Calculated properties

compound  space group  system  theory  result  experimental value
ScIrB₄  P6̄m2  -  r2SCAN  density 7.86 g/cm³; energy above competing phases 482 meV/atom; cohesive energy 6.15 eV/atom; states at Fermi level 0.44 per eV per atom  -
Ba2Ca(O2)3  P21/c  -  HSE06  calculated band gap 3.85 eV  -
Pt2In3  P-3m1  (01-11) surface  r²SCAN+rVV10  surface energy 1.11 J/m2  -
TlVO3  Pbcm  -  r²SCAN+rVV10  volume 16.1 Å³/atom  -
NaSbClF₅  P1  -  r²SCAN+rVV10  density-of-states mass of the electrons 0.93 mₑ; electron mass in the lightest direction 0.79 mₑ; electron mass in the heaviest direction 1.15 mₑ; electrons' distance to the next band at their edge 4.43 eV; density-of-states mass of the holes 16.28 mₑ; hole mass in the lightest direction 5.21 mₑ  -
PbThF₈  I4̄  -  r²SCAN+rVV10  formation energy -3.22 eV/atom  -
SrCaPd₂  Fm3̄m  -  r2SCAN  volume 23.5 Å³/atom  -
Cs₂Sn₂O₃  I4̄m2  -  r²SCAN+rVV10  formation energy -1.53 eV/atom  -
brucite Mg(OH)₂ (0001) surface  -  -  r²SCAN+rVV10  surface energy 0.30 J/m2  -
gasparite-(La) (LaAsO₄)  -  (011)-oriented surface  band alignment in G0W0 (on r²SCAN's bands)  ionisation energy by G0W0 9.08 eV; electron affinity by G0W0 at the most stable face 1.70 eV  -
LaCu₄Ag  F4̄3m  -  r2SCAN  volume 15.9 Å³/atom  -
Rb2PdI4  P4/mmm  -  r²SCAN+rVV10  formation energy -1.07 eV/atom  -
crystal of SnO grown at anion share 1 and a temperature of 650 °C, with thallium doping of 10^19.2 per cm³  -  -  Ours   (r²SCAN)  log10 of the holes per cm³ 19.44; log10 of the compensating charge per cm³ 13.57  -
NV⁻ in diamond at (+1, +1, +1)% strain, 2.5% ¹³C  -  -  Ours   (PBE, 216 sites) and PyCCE  contact coupling a of ¹³C at C1 114 MHz; nuclear memories per centre 0.890; Ramsey time T2* 0.580 µs  -
Ba5Nb2O10  P1  -  HSE06  calculated band gap 4.28 eV  -
K₂Si₄O₉  C2  -  r2SCAN  density 2.31 g/cm³; energy above competing phases 20 meV/atom; cohesive energy 5.90 eV/atom  K2Si4O9 (phase not stated): density = 2.335 g/cm³
H|Si2|H at +0.18% strain with 21×10¹² holes per cm²  -  -  VASP (PBE, rigid bands)  Stark shift of the gap -6 meV; gate voltage -1.94 V; capacitance-equivalent thickness 1.69 nm  -
LaSnI  R3̄m  -  r²SCAN+rVV10  formation energy -1.15 eV/atom  -
C15 ThMg₂  -  -  r2SCAN  formation energy 0.00 eV/atom  ThMg2 (phase not stated): formation enthalpy = -7.5 kcal/mol (298 K)
Li₄OI₂ (001) surface  I4/mmm  -  r²SCAN+D4  ionization energy 6.27 eV  -
Co₃Cu layer on the (0001) face of cobalt held at 50 °C  -  -  VASP (RPBE)  lowest exchange energy with the second layer 0.72 eV; CO adsorption energy -1.46 eV; C-O stretch of atop CO 2009 cm⁻¹; CO coverage 0.50 ML  -
crystal of MoSe₂ grown at anion share 0.1 and a temperature of 1100 °C, with arsenic doping of 10^18 per cm³  -  -  VASP (PBEsol with hybrid band edges)  log10 of the holes per cm³ 16.70; acceptor level 0.225 eV; log10 of the solubility per cm³ 19.52; supersaturation -0.516 eV  -
Li2ZrTe3  C2/m  -  BEEF-vdW  density 5.10 g/cm³  -
CaCu₄Al  Cmmm  -  r2SCAN  net magnetic moment 0.00 μB/atom  -
YSF  P6₃mc  -  r²SCAN+D4  strongest infrared line 207 cm⁻¹; strength of the strongest infrared line 730 km/mol per formula unit; strength per volume of all the infrared lines 23.76 km/mol per Å³; highest vibration at Γ, without the longitudinal shift 445 cm⁻¹  -
ScOI  P4/nmm  -  r²SCAN+D4  formation energy -2.80 eV/atom  -
CuNb₂PS₂  P6₃mc  element: Cu, temperature: 600, vacancies: 0  PET-MAD corrected by r²SCAN, by classical dynamics  activation energy of Cu's diffusion in the perfect crystal, in dynamics under a potential corrected by DFT 0.26 eV  -
RbPbBr₃  Pnma  -  HSE06  calculated least direct gap 3.76 eV  -
CsCu(OH)₂ (111̄) surface  P2₁/c  -  r²SCAN+rVV10  ionization energy 4.03 eV  -
SnO₂  Pnma  -  the study of doping limits (r²SCAN, against HSE06's band edges)  p-type doping limit above the valence-band top 1.12 eV; n-type doping limit below the conduction-band bottom -2.03 eV  -
K₃SbSe₄  Cmc2₁  -  HSE06  calculated band gap 2.39 eV  -
MgNiP (210) surface  Pnma  -  PET-MAD (on structures that it relaxed, not DFT)  barrier to splitting gaseous H2O by a learned potential, which relaxed the structures 0.00 eV; barrier to splitting adsorbed H2O by a learned potential, which relaxed the structures 0.65 eV  -